Simulation summary

r2SCAN predicts that Ar bound to the N vacancy in ditantalum nitride [#162] (energetically most favorable N site) (remark: not checked against measurements; the lowest interstitial has a host atom off its site, which may take a high barrier to reach; in the undisturbed crystal it would dissolve less, bind to vacancies more strongly and perhaps move faster) has a common logarithm of the vacancy content per matrix atom that puts half of the Ar in Ar–vacancy complexes at 100 °C of -17.3, a common logarithm of the vacancy content per matrix atom that puts half of the Ar in Ar–vacancy complexes at 400 °C of -9.9 and a common logarithm of the vacancy content per matrix atom that puts half of the Ar in Ar–vacancy complexes at 800 °C of -6.5.
r2SCAN predicts that Ar trapped at a vacancy of Sc in ScAl [Pm-3m] (remark: not checked against measurements) has a common logarithm of the vacancy content per matrix atom that puts half of the Ar in Ar–vacancy complexes at 100 °C of -51.0, a common logarithm of the vacancy content per matrix atom that puts half of the Ar in Ar–vacancy complexes at 400 °C of -28.4 and a common logarithm of the vacancy content per matrix atom that puts half of the Ar in Ar–vacancy complexes at 800 °C of -18.0.